DFT results

monoclinic ZnTeO4 (P2/c) by PET-OMAD-S (machine-learned potential) (remark: without LO-TO splitting) => highest zone-center phonon frequency 728 cm-1
rhombohedral tin germanide (SnGe3) (R-3m), +1% uniaxial strain along [11-20] by r2SCAN => volume 26.0 Å³/atom